Co2Fe3 in C2/m, -2.4% biaxial strain in the (001) plane by r²SCAN → net spin moment 2.38 μ_B/atom
MnFe2ZnN in P4/mmm, +1% biaxial strain in the (110) plane by r²SCAN → net spin moment 1.63 μ_B/atom
Co3NiAl4 in Im-3m, No. 229 by PBEsol+SOC → net spin moment 0.09 μ_B/atom
CeZrPd2Sb2 in C2/m, No. 12 by mBEEF → net spin moment 0.00 μ_B/atom
ordered MoIn0.5Ga0.5O3 in Pm, No. 6 by PBEsol+SOC → net spin moment 0.39 μ_B/atom
AgRuAu2 in I-4m2 by HSE12s → net spin moment 0.68 μ_B/atom
ScSbNi2O6 in R3, No. 146, under biaxial strain of -1.5% in the (11-20) plane, other dimensions fixed by r2SCANh (remark: not the ground state) → net spin moment 0.40 μ_B/atom
MnPd7 in Fm-3m, No. 225 by LDA (remark: not the ground state) → net spin moment 0.67 μ_B/atom
PtNi2Zn in I-4m2, No. 119 by LDA (VWN) → net spin moment 0.21 μ_B/atom
elpasolite Cs2KCuF6, -0.8% isotropic strain within the (111) plane by r2SCAN+rVV10 → net spin moment 0.20 μ_B/atom
FeCuZn6 in P4/mmm, No. 123 by HSE06 (remark: not the ground state) → net spin moment 0.30 μ_B/atom
FePb in Cmmm by LDA → net spin moment 1.27 μ_B/atom